First-principles data

r2SCAN+rVV10 with HSE06 band edges predicts that I4/mmm WSi2(001) on Pm-3m RbAu(110) (remark: this method failed a lab check: a barrier's change between two metals on one substrate) has an electron barrier height of 0.01 eV and a hole barrier height of 0.17 eV.
r2SCAN predicts that Cl_i at the GaAs/Ge(001) heterointerface (1.55×10¹⁴ atoms/cm²) (remark: another sort of site lies lower) has an E(impurity at interface) − E(impurity in bulk Ge) of -0.19 eV.
r2SCAN with HSE06 band edges gives a LaZn₅ contact to AlGaN₂ (101̄0) (remark: this method failed its lab check) an electron barrier height of 1.80 eV and a hole barrier height of 2.39 eV.
r2SCAN+rVV10 gives the Co (0001)/ZrO₂ (100) (polar orthorhombic hafnia structure) interface (remark: this method failed a lab check: a work of adhesion's change between two substrates) an interface separation energy of 1.45 J/m^2, a work of adhesion (capped at twice the metal surface energy) of 1.45 J/m^2 and an equilibrium contact angle of 115 deg. When Co on ZrO2 is measured, the work of adhesion is 0.95 J/m² (liquid metal).
r2SCAN+rVV10 with HSE06 band edges predicts that RuO₂ (110) [P4₂/mnm] deposited on ZrSe₂ (0001) [P3̄m1] (remark: this method failed a lab check: a barrier's change between two metals on one substrate) has an electron barrier height of 0.37 eV and a hole barrier height of 0.48 eV.
r2SCAN with HSE06 band edges gives Pt2Ga3 on ZnO(10-10) (remark: this method failed its lab check) an electron barrier height of -0.01 eV and a hole barrier height of 2.51 eV.
r2SCAN with HSE06 band edges predicts that a CoSi₂ contact to Si (100), with Zn segregated at the interface (remark: this method failed its lab check) has an electron barrier height of 0.48 eV and a hole barrier height of 0.64 eV.
r2SCAN+rVV10 gives YP (100) [Fm3̄m]/CuInTe₂ (001) [I4̄2d] (remark: this method failed a lab check: work of separation) a work of separation per unit area of 0.57 J/m^2.